## iridium (Ir) (space group #225), isolated [110] wire in vacuum, 1.69 nm in diameter,, temperature 300 K, axial current flow, 43 atoms in the 1D unit cell
RPBE on rescaled r²SCAN geometries results
remark: not checked against measurements; the k-mesh may miscount a channel
ballistic conductance: 45.7 G₀
ballistic conductance per unit cross-sectional area: 1.54 ×10¹⁵ S/m²
specific ballistic conductance (G/A) divided by its bulk value: 0.773
ratio of electrical conductivity to that of the bulk for a common constant relaxation time: 0.448

## gold (Au) (space group #225), isolated [100] wire in vacuum, 0.47 nm in diameter,, temperature 300 K, axial current flow, 4 atoms in the 1D unit cell
PBEsol + non-self-consistent spin-orbit coupling on rescaled r²SCAN geometries results
remark: not checked against measurements
ballistic conductance: 3.00 G₀
ballistic conductance per unit cross-sectional area: 1.39 ×10¹⁵ S/m²
specific ballistic conductance (G/A) divided by its bulk value: 1.58
ratio of electrical conductivity to that of the bulk for a common constant relaxation time: 1.01

## tantalum (Ta) (space group #229), isolated [110] wire in vacuum, 0.63 nm in diameter,, temperature 300 K, axial current flow, 8 atoms in the 1D unit cell
RPBE on rescaled r²SCAN geometries results
remark: not checked against measurements; functionals differ widely on its moments; its moments gain little, and may vanish with more k-points
ballistic-limit conductance (chemical potential shift Δμ = -0.2 eV): 5.97 G₀
ballistic-limit conductance (chemical potential shift Δμ = -0.1 eV): 5.36 G₀
ballistic-limit conductance (chemical potential shift Δμ = +0.1 eV): 5.45 G₀
ballistic-limit conductance (chemical potential shift Δμ = +0.2 eV): 5.65 G₀

## NiAl (space group Pm-3m), free-standing 2.14 nm diameter [100] nanowire, 88 atoms per repeat, as Al44Ni44, 300 K, current along the wire
r²SCAN results
remark: not checked against measurements; the k-mesh may miscount a channel
ballistic-limit conductance (chemical potential shift Δμ = -0.2 eV): 38.4 G₀
ballistic-limit conductance (chemical potential shift Δμ = -0.1 eV): 41.4 G₀
ballistic-limit conductance (chemical potential shift Δμ = +0.1 eV): 40.0 G₀
ballistic-limit conductance (chemical potential shift Δμ = +0.2 eV): 40.6 G₀

## molybdenum disilicide (MoSi₂) (space group #139), isolated [110] wire in vacuum, 1.26 nm in diameter,, longitudinal transport at 300 K, one 42-atom Mo₁₄Si₂₈ unit per period
RPBE on rescaled r²SCAN geometries results
remark: not checked against measurements; functionals differ widely on its moments; its moments gain little, and may vanish with more k-points
ballistic-limit conductance (chemical potential shift Δμ = -0.2 eV): 2.57 G₀
ballistic-limit conductance (chemical potential shift Δμ = -0.1 eV): 2.65 G₀
ballistic-limit conductance (chemical potential shift Δμ = +0.1 eV): 3.73 G₀
ballistic-limit conductance (chemical potential shift Δμ = +0.2 eV): 3.90 G₀

## RhAl (space group Pm-3m), free-standing 1.2 nm diameter [110] nanowire, 36 atoms per repeat, as Al18Rh18, 300 K, current along the wire
RPBE on rescaled r²SCAN geometries results
remark: not checked against measurements; a slightly lower magnetic state may exist
ballistic-limit conductance (chemical potential shift Δμ = -0.2 eV): 6.45 G₀
ballistic-limit conductance (chemical potential shift Δμ = -0.1 eV): 9.47 G₀
ballistic-limit conductance (chemical potential shift Δμ = +0.1 eV): 9.61 G₀
ballistic-limit conductance (chemical potential shift Δμ = +0.2 eV): 6.77 G₀

## nickel monosilicide (NiSi) (space group #62), isolated [001] wire in vacuum, 0.57 nm in diameter,, longitudinal transport at 300 K, one 12-atom Ni₆Si₆ unit per period
r²SCAN results
remark: not checked against measurements; partly reconstructed from the ideal cut; magnetic here, unlike the bulk, perhaps spuriously; functionals differ widely on its moments; its moments gain little, and may vanish with more k-points
ballistic conductance: 1.13 G₀
ballistic conductance per unit cross-sectional area: 0.343 ×10¹⁵ S/m²
specific ballistic conductance (G/A) divided by its bulk value: 0.682
ratio of electrical conductivity to that of the bulk for a common constant relaxation time: 0.285
majority-spin ballistic conductance fraction G_maj/(G_maj + G_min): 55 %

## molybdenum (Mo) (space group #229), isolated [111] wire in vacuum, 1.64 nm in diameter,, temperature 300 K, axial current flow, 37 atoms in the 1D unit cell
PBEsol + non-self-consistent spin-orbit coupling on rescaled r²SCAN geometries results
remark: not checked against measurements; the k-mesh may miscount a channel
ballistic conductance: 36.4 G₀
ballistic conductance per unit cross-sectional area: 1.35 ×10¹⁵ S/m²
specific ballistic conductance (G/A) divided by its bulk value: 1.05
ratio of electrical conductivity to that of the bulk for a common constant relaxation time: 0.709

## PtSi (space group Pnma), free-standing 0.86 nm diameter [010] nanowire, 14 atoms per repeat, as Pt7Si7, 300 K, current along the wire
r²SCAN results
remark: not checked against measurements; partly reconstructed from the ideal cut
ballistic-limit conductance (chemical potential shift Δμ = -0.2 eV): 4.71 G₀
ballistic-limit conductance (chemical potential shift Δμ = -0.1 eV): 3.41 G₀
ballistic-limit conductance (chemical potential shift Δμ = +0.1 eV): 3.06 G₀
ballistic-limit conductance (chemical potential shift Δμ = +0.2 eV): 3.69 G₀

## silver (Ag) (space group #225), isolated [110] wire in vacuum, 2.04 nm in diameter,, temperature 300 K, axial current flow, 55 atoms in the 1D unit cell
RPBE on rescaled r²SCAN geometries results
remark: not checked against measurements; the k-mesh may miscount a channel
ballistic conductance: 38.1 G₀
ballistic conductance per unit cross-sectional area: 0.856 ×10¹⁵ S/m²
specific ballistic conductance (G/A) divided by its bulk value: 0.988
ratio of electrical conductivity to that of the bulk for a common constant relaxation time: 0.916

## cobalt aluminide (CoAl) (space group #221), isolated [111] wire in vacuum, 0.42 nm in diameter,, longitudinal transport at 300 K, one 6-atom Al₃Co₃ unit per period
r²SCAN on rescaled PBEsol geometries results
remark: not checked against measurements
ballistic conductance: 3.50 G₀
ballistic conductance per unit cross-sectional area: 1.97 ×10¹⁵ S/m²
specific ballistic conductance (G/A) divided by its bulk value: 5.19
ratio of electrical conductivity to that of the bulk for a common constant relaxation time: 6.57
majority-spin ballistic conductance fraction G_maj/(G_maj + G_min): 57 %

## cobalt disilicide (CoSi₂) (space group #225), isolated [100] wire in vacuum, 1.2 nm in diameter,, longitudinal transport at 300 K, one 48-atom Co₁₆Si₃₂ unit per period
r²SCAN results
remark: not checked against measurements; magnetic here, unlike the bulk, perhaps spuriously; functionals differ widely on its moments; its moments gain little, and may vanish with more k-points
ballistic-limit conductance (chemical potential shift Δμ = -0.2 eV): 4.43 G₀
ballistic-limit conductance (chemical potential shift Δμ = -0.1 eV): 4.26 G₀
ballistic-limit conductance (chemical potential shift Δμ = +0.1 eV): 3.92 G₀
ballistic-limit conductance (chemical potential shift Δμ = +0.2 eV): 4.12 G₀

## titanium disilicide (TiSi₂) (space group #70), isolated [100] wire in vacuum, 0.58 nm in diameter,, bulk lattice parameters ordered a < b < c, periodic unit Ti₃Si₆ with 9 atoms, at 300 K, I ∥ wire axis
PBEsol on rescaled r²SCAN geometries results
remark: not checked against measurements; partly reconstructed from the ideal cut; gapped, so only thermal carriers conduct and the value is very unsure
ballistic conductance: 0.371 G₀
ballistic conductance per unit cross-sectional area: 0.110 ×10¹⁵ S/m²
specific ballistic conductance (G/A) divided by its bulk value: 0.164
ratio of electrical conductivity to that of the bulk for a common constant relaxation time: 0.0390
majority-spin ballistic conductance fraction G_maj/(G_maj + G_min): 48 %

## ruthenium monosilicide (RuSi) (space group #221), isolated [100] wire in vacuum, 0.93 nm in diameter,, longitudinal transport at 300 K, one 16-atom Ru₈Si₈ unit per period
r²SCAN results
remark: not checked against measurements; magnetic here, unlike the bulk, perhaps spuriously; functionals differ widely on its moments; its moments gain little, and may vanish with more k-points
ballistic-limit conductance (chemical potential shift Δμ = -0.2 eV): 8.26 G₀
ballistic-limit conductance (chemical potential shift Δμ = -0.1 eV): 8.42 G₀
ballistic-limit conductance (chemical potential shift Δμ = +0.1 eV): 5.94 G₀
ballistic-limit conductance (chemical potential shift Δμ = +0.2 eV): 5.97 G₀

## tungsten (W) (space group #229), isolated [100] wire in vacuum, 0.62 nm in diameter,, temperature 300 K, axial current flow, 6 atoms in the 1D unit cell
r²SCAN results
remark: not checked against measurements; very sensitive to the Fermi level
ballistic-limit conductance (chemical potential shift Δμ = -0.2 eV): 9.15 G₀
ballistic-limit conductance (chemical potential shift Δμ = -0.1 eV): 8.02 G₀
ballistic-limit conductance (chemical potential shift Δμ = +0.1 eV): 1.77 G₀
ballistic-limit conductance (chemical potential shift Δμ = +0.2 eV): 1.95 G₀

## ruthenium aluminide (RuAl) (space group #221), isolated [100] wire in vacuum, 1.17 nm in diameter,, longitudinal transport at 300 K, one 24-atom Al₁₂Ru₁₂ unit per period
RPBE on rescaled r²SCAN geometries results
remark: not checked against measurements; functionals differ widely on its moments
ballistic conductance: 14.1 G₀
ballistic conductance per unit cross-sectional area: 1.00 ×10¹⁵ S/m²
specific ballistic conductance (G/A) divided by its bulk value: 0.807
ratio of electrical conductivity to that of the bulk for a common constant relaxation time: 0.552
majority-spin ballistic conductance fraction G_maj/(G_maj + G_min): 54 %

## TaP (space group I41md), free-standing 1.24 nm diameter [110] nanowire, 36 atoms per repeat, as Ta18P18, 300 K, current along the wire
RPBE on rescaled r²SCAN geometries results
remark: not checked against measurements; partly reconstructed from the ideal cut; the k-mesh may miscount a channel
ballistic conductance: 4.73 G₀
ballistic conductance per unit cross-sectional area: 0.300 ×10¹⁵ S/m²
specific ballistic conductance (G/A) divided by its bulk value: 5.61
ratio of electrical conductivity to that of the bulk for a common constant relaxation time: 2.80